Calculated properties

PbZrO4(112) (space group #113) was studied in r2SCAN+rVV10, where its surface energy per unit area equals 1.4 J m⁻².

ZrNb5C5 (space group #12) was studied in DFT-r2SCAN, where its theoretical bandgap equals 0.0 eV.

Ca3Mg4Sn4 (space group #71) was studied in r2SCAN+rVV10, where its density equals 3.99 g/cm^3, its E_hull (compound itself excluded from the hull) equals 11 meV/atom, its atomisation energy per atom equals 3.10 eV per atom and its DOS(EF) equals 0.14 per eV per atom.

Within r2SCAN+U, SrCu3Mn4O12 (space group #204) is found to have a volume of 10 Å³ per atom.

RhSbSe(210) (space group #198) was studied in r2SCAN+rVV10, where its surface energy per unit area equals 1.5 J m⁻².

Y2PtGe (space group #38) was studied in DFT-r2SCAN, where its formation enthalpy equals -1.2 eV per atom.

Ag2Al2SeS3 (space group #5) was studied in BSE on r2SCAN, where its S K-edge linear dichroism equals 0.07 Mb and its BSE core-exciton binding energy of the first S K-edge peak equals -0.9 eV.

ZrSn7O16 (space group #71) was studied in DFT-HSE06 (remark: without LO-TO splitting), where its top zone-centre optical mode equals 782 cm⁻¹.